First-principles data

Task: estimate the DFT-r2SCAN result for orthorhombic Ga3Mg4Pt (Pmm2, No. 25).
Answer: DOS at the Fermi level 0.31 per eV per atom

Q: What does DFT-r2SCAN give for tetragonal B2Ru5SiW2 (P4/mbm, No. 127)?
A: The mean Bader atomic volume of tungsten is 13.7 Å3, the mean Bader atomic volume of ruthenium is 14.2 Å3, the mean Bader atomic volume of silicon is 9.5 Å3 and the mean Bader atomic volume of boron is 6.7 Å3.

Q: What does r²SCAN+rVV10 give for trigonal BiCdCl6K (P-31c, No. 163)?
A: The unsigned quadrupole coupling constant (QCC) of Cl is 16.6 MHz and the highest-frequency Cl NQR line is 8.91 MHz.

Task: estimate the DFT-r2SCAN result for orthorhombic GeMnTm (Pnma, No. 62).
Answer: reflectivity (450 nm) 43 %, reflectivity (550 nm) 45 %, reflectivity (633 nm) 48 % and reflectivity (650 nm) 48 %